Simulation summary

tantalum aluminum carbide (Ta2AlC) (space group #194), Sb_i center
functional: optB86b-vdW on r²SCAN geometries
remark: not checked against measurements; it pushes an atom of Al off its site
solution energy of Sb relative to bulk Sb: 3.03 eV

alpha-cristobalite SiO2 (101) surface, single silanol coverage 4.9 /nm², reaction O-V(NMe2)3* → O-V(NMe2)(NMeCH2)* + HNMe2 (hydrogen transfer between ligands; following O-H* + V(NMe2)4 → O-V(NMe2)3* + HNMe2; the grafted V is bonded to one O of the surface), A = 1.63 nm² per surface cell
functional: HSE06-D3(BJ)//r²SCAN+rVV10
remark: not checked against measurements; the reference surface isn't in its lowest form
desorption energy of the gaseous product: 0.92 eV

tetragonal SrTiO3, Cr_Ti center, charge -1, spin 3/2, about C1 symmetry, nucleus: O with 1 Ti at 1.90 Å, 1 Cr at 1.97 Å and 3 Sr at 2.65 to 2.75 Å, 1.97 Å from the atom with the most spin, mean of 3 alike
functional: DFT-HSE06
remark: some of the distortion may be the host's own; its structure isn't quite that of the measured centre
net p-electron spin within the atom's projector augmented-wave sphere: 0.001 electrons

diamond cubic Si (space group Fd-3m), Au on Si's site next to Bi on Si's site, net spin 0 μB at charge 0 and 1 μB at charge -1
functional: DD-r²SCAN
remark: the spin is unsure; such values missed their lab check
vertical PL energy, conduction band electron captured by the defect at q = 0: 0.35 eV
vertical electron photoionization energy of the defect in charge state -1: 0.56 eV
vertical photoluminescence energy for hole capture at charge -1: 0.59 eV
vertical absorption energy for exciting a valence band electron to the defect at charge 0: 0.79 eV

amorphous indium gallium oxide with an atomic In:Ga ratio of 1:5, O atom (bonded to 3 Ga; 2.76 Å from the defect) at interstitial H (charge -1; as H on metal; nearest metals Ga at 1.5 Å, Ga at 2.7 Å, Ga at 2.9 Å, In at 3.2 Å and Ga at 3.3 Å)
functional: DFT-r2SCAN
remark: not checked against measurements; a learned potential made the glass; usually not the lowest form at this charge; includes a lasting rearrangement of the glass; without the cell's charged background, about 0.2 eV higher per unit of positive charge; with the core hole its sign may differ
initial-state O 1s binding energy relative to the average for oxygen in the defect-free film: 0.30 eV
initial-state O 1s core-level binding energy shift relative to the same atom in the defect-free structure: -0.06 eV

GaF3(01-12) with one added GaF3 unit, reaction GaBr* + F* + SiBr4(g) → GaBr2* + SiFBr3(g) at the added Ga atom (originally bonded to 6 F), 2.01 nm² cell
functional: r²SCAN+rVV10
remark: not checked against measurements; a state may be metastable
ligand uptake energy (negative = exothermic): -0.83 eV

SiH2Cl2* → SiHCl2* + H* step on Si-terminated NiSi2(111) at a CH2CHCH2 precoverage of 5.2 nm⁻², in-plane cell area 1.15 nm²
functional: harmonic transition-state theory on r²SCAN+rVV10//rev-vdW-DF2
remark: the same calculation in rev-vdW-DF2 missed its lab check on clean surfaces' barriers; the layer has a lower arrangement that the search missed; the barrier may be too high, as the path starts above the reactants' lowest state; the surface itself rearranges; the layer rearranges into a higher form than its reference, and a lower one may exist; the search may have missed a lower arrangement of the layer
log10(reaction probability per collision from the gas) at 300 °C, site blocking by the layer ignored: -15.7

a-InGaZnO (In:Ga:Zn = 1:4:1), O atom (bonded to 2 Ga and 1 Zn at 1.81 to 1.96 Å), quenched structure 3, no defects
functional: r²SCAN with semicore states
remark: such values missed their lab check; a learned potential made the glass
¹⁷O quadrupole coupling constant (C_Q): 4.97 MHz

H/Ge(111) at a coverage of one H on every top-layer Ge atom, etch step (*Ge)SiH(OH)2 + HCl(g) → *GeH + SiHCl(OH)2(g) (HCl breaking the last Si-Ge back bond), simulation cell of 1.25 nm²
functional: HSE06-D3(BJ)//r²SCAN+rVV10
remark: not checked against measurements
adsorption energy ΔE_ads of the unreacted species (more negative = more strongly bound): -0.35 eV
ΔE_rxn with reactants and products at infinite separation: -0.54 eV
reaction energy from separated reactants to adsorbed products: -0.85 eV
desorption energy of the gas-phase product: 0.31 eV

cubic Y2O3 (space group Ia-3), Al migration by the interstitial mechanism, path: the lowest for long-range travel, charge +1
functional: DFT-PBEsol
remark: a rival form or path lies close; not checked against measurements
ΔP_min, lowest principal value of the transition-state elastic dipole tensor less the orientational average of the ground-state one (P > 0 for expansion): -1.3 eV
ΔP_2 (ΔP_1 ≤ ΔP_2 ≤ ΔP_3), principal values of the saddle-point elastic dipole minus the orientation-averaged ground-state dipole, positive = expansive: 3.8 eV
max. principal value of the migration dipole tensor, transition state minus orientational average of the ground state (> 0 for expansion): 14.6 eV

TaBr5 on Si-terminated TaSi2(10-12) with 6.5 preadsorbed CH3 per nm², in-plane cell area 1.53 nm²
functional: optB88-vdW//rev-vdW-DF2
remark: the same calculation in rev-vdW-DF2 missed its lab check on clean surfaces; the surface itself rearranges; an adsorbed state may be short-lived; the clean surface was searched harder than the layer; it binds differently on the clean surface
weakening of adsorption relative to the clean surface (positive if weaker): 1.09 eV

the reaction SiH2Cl2* → SiHCl2* + H* on Ni/Si-terminated NiSi(111) precovered with 1.9 Me-amd per nm², 1.54 nm² cell, Me-amd: N,N'-dimethylacetamidinate
functional: r²SCAN+rVV10//rev-vdW-DF2
remark: the same calculation in rev-vdW-DF2 missed its lab check on clean surfaces' barriers; the layer rearranges into a higher form than its reference, and a lower one may exist; the barrier may be too high, as the path starts above the reactants' lowest state; the search may have missed a lower arrangement of the layer; the saddle is mainly another motion than the bond's breaking
reverse barrier referenced to the products adsorbed separately: 1.73 eV

monoclinic HfO2 (space group #14), In_Hf-N_O pair, charge +3, spin 1/2, on the O site with 3 Hf at a mean 2.08 Å, about C1 symmetry, nucleus: Hf with 7 O at 2.03 to 2.31 Å, 3.1 Å from the atom with the most spin
functional: r²SCAN on HSE06 geometries
N↑ − N↓ in the atom's Voronoi cell: 0.010 electrons

a Mo vacancy near the interface of amorphous SiO2 on monolayer MoS2, 3.1 Å into the monolayer MoS2 from interface 2, at a site bonded to 6 S
functional: TASK
remark: one site in one model; shallow levels aren't counted; includes a wider rearrangement of the stack; the carrier is trapped on other atoms nearby
stable charge state with the Fermi level at the VBM of monolayer MoS2: 0.00 e
ground-state defect charge q with ε_F at the monolayer MoS2 conduction-band minimum: -2 e

adatom-reconstructed clean Si(111)-2×2, neutral Bi atom on Si's site, A = 1.54 nm² per surface cell
functional: rev-vdW-DF2//r²SCAN+rVV10
remark: r2SCAN+rVV10 missed its lab check; the reference's carrier lies at the surface, so it depends on that one's depth
ΔE_seg(6→adatom), negative = favourable: -2.27 eV
energy change on moving the atom from the sixth atomic layer to a top-layer site that bears an adatom, negative if favourable: -1.47 eV
energy of segregation from the sixth to the first (top) atomic layer at a threefold site, negative when favourable: -1.94 eV
E_seg (layer 6 → layer 2), negative if favorable: -0.81 eV
energy change on moving the atom from the sixth layer to the third layer: -0.47 eV

c-BN, Cu on B's site, charge 0, spin 1, about C2v symmetry, nucleus: N with 4 B at 1.54 to 1.57 Å, 3.93 Å from the atom with the most spin, mean of 4 alike
functional: DD-PBE0 on HSE06 geometries
isotropic ¹⁴N hfcc: 1.57 MHz
dipolar hyperfine coupling T of ¹⁴N (A∥ = A_iso + 2T): 0.50 MHz
¹⁴N nuclear quadrupole coupling constant: -0.27 MHz
N↑ − N↓ in the atom's Voronoi cell: 0.014 electrons

α-GaN, V_N-H_i pair, q = +2
functional: DFT-r2SCAN
remark: such values missed their lab check; the H fills the vacancy
ΔE_B(N 1s) relative to the perfect crystal (initial state, mean of 3 atoms 3.1 Å from the defect centre): 0.95 eV
initial-state N 1s core-level binding energy shift relative to the pristine crystal, averaged over 6 atoms at 3.2 Å from the defect center (lower value of 2 inequivalent site types at that distance): 0.96 eV
mean N 1s BE shift vs. defect-free bulk in the initial-state approximation (2 atoms 3.2 Å from the defect centre, higher-valued of 2 groups at this distance): 1.01 eV
initial-state N 1s core-level binding energy shift relative to the pristine crystal for an atom 3.3 Å from the defect center: 1.01 eV

molybdenum carbide (Mo2C) (space group #60), titanium diffusing by the vacancy mechanism, Mo-site substitution plus Mo vacancy, a < c < b cell convention
functional: optB86b-vdW on r²SCAN geometries
remark: not checked against measurements; activation energies built on it missed their lab check
migration energy along [100]: 2.65 eV
upper bound on E_m for in-plane migration in (010): 2.69 eV
upper bound on the 3D migration barrier: 2.69 eV
energy of the highest solute–vacancy exchange transition state above the lowest-energy solute–vacancy pair: 2.65 eV

a-InGaZnO (In:Ga:Zn = 10:1:1), O atom (bonded to 3 In and 1 Ga; 3.84 Å from the defect) at an O vacancy (charge 0; the missing O was bonded to 2 Ga and 1 Zn; nearest metals Ga at 1.5 Å, Ga at 1.7 Å, Zn at 2.1 Å, Ga at 3.2 Å and In at 3.5 Å)
functional: DFT-r2SCAN
remark: such values missed their lab check; a learned potential made the glass; it may ionize in a larger cell; the sign means little, as η is near 1
¹⁷O quadrupole coupling constant (C_Q): -2.39 MHz
EFG asymmetry parameter η: 0.92

gas-phase protolysis SiH(N(CH3)2)(OH)2 + H2O → Si(N(CH3)2)(OH)3 + H2
functional: transition-state theory with Eckart tunneling on CCSD(T)//ωB97X-D3(BJ)
remark: the same calculation in ωB97M-V missed its lab check on rates
log₁₀ of the rate coefficient in cm³ molecule⁻¹ s⁻¹ at 100 °C in the high-pressure limit: -32.9
log₁₀ of the rate coefficient in cm³ molecule⁻¹ s⁻¹ at 200 °C in the high-pressure limit: -29.1
log₁₀ of the rate coefficient in cm³ molecule⁻¹ s⁻¹ at 300 °C in the high-pressure limit: -26.5
log₁₀ of the rate coefficient in cm³ molecule⁻¹ s⁻¹ at 400 °C in the high-pressure limit: -24.7

one additional Cl atom incorporated in an amorphous Mo2C matrix, in one cell, at the highest saddle of the easiest endless path, with nearby atoms Mo 2.25, Mo 2.30, Mo 2.32, Mo 2.38, C 2.56, Mo 2.72, Mo 2.86 Å away, without zero-point energy
functional: RPBE on rescaled r²SCAN geometries
remark: not checked against measurements; for H in metallic glasses such barriers are mostly above the measured ones; a learned potential made the glass
permeation activation energy E_P per atom with respect to Cl2 gas: 4.30 eV

HI* dissociation into H* and I* on CH3-covered Ru(0001) (CH3 coverage 6.9 nm⁻²), in-plane cell area 1.02 nm²
functional: rev-vdW-DF2
remark: this method missed its lab check on clean surfaces' barriers; the saddle has no imaginary mode on a rigid slab; any barrier to entering the layer is left out; the saddle is mainly another motion than the bond's breaking
TS energy vs. gas-phase reactant: 0.02 eV

4H-SiC (space group #186), S_C-O_i pair, 4H polytype, charge +1, spin 1/2, on the quasi-cubic site of C, about C1 symmetry, nucleus: C with 4 Si at 1.86 to 1.90 Å, 2.73 Å from the atom with the most spin
functional: DFT-HSE06
remark: this charge is never the stable one
smallest-magnitude principal value of the ¹³C hyperfine tensor: 25.4 MHz
principal ¹³C hyperfine coupling constant of intermediate magnitude: 25.7 MHz
principal ¹³C hyperfine coupling constant of largest magnitude: 42.6 MHz
core-polarization contribution to the ¹³C isotropic hyperfine coupling constant: -5.51 MHz

Al(C2H5)Br2 adsorbate on D0₂₃-type ZrAl3(110), Al termination
functional: detailed balance with unit sticking on optB88-vdW//rev-vdW-DF2
remark: the same calculation in rev-vdW-DF2 missed its lab check on binding energies
log10 k_des (s⁻¹) at 200 °C: -3.8
log10 k_des (s⁻¹) at 300 °C: -0.1
log10 k_des (s⁻¹) at 400 °C: 2.5